| Crystal | Symmetry | Case | Theory | Remark | Germanium-73 quadrupole coupling constant (QCC) [MHz] | Spin density integrated over the atom's Voronoi cell [electrons] |
|---|---|---|---|---|---|---|
| hexagonal GeO2 | - | F_O-Va_O pair, charge 0, spin 1/2, about C1 symmetry, nucleus: Ge with 2 O at 1.78 to 1.79 Å, 2.77 Å from the atom with the most spin | r2SCAN on HSE06 geometries | this charge is never the stable one | -83.8 | 0.268 |
| wurtzite AlN | - | Ge_Al-Zr_Al pair, charge -1, spin 1/2, about Cs symmetry, nucleus: Ge with 3 N at 1.98 to 2.00 Å and 1 Zr at 2.60 Å, part of the defect, 2.6 Å from the atom with the most spin | DD-PBE0 on HSE06 geometries | - | 68.2 | 0.129 |
| hexagonal La2O3 | P-3m1 | Ge_La-N_O pair, charge +3, spin 1/2, on the O site with 4 La at a mean 2.39 Å, about C1 symmetry, nucleus: Ge with 3 O at 1.75 to 1.77 Å and 1 N at 1.91 Å, part of the defect, 1.91 Å from the atom with the most spin | PBEsol on HSE06 geometries | - | 28.2 | 0.003 |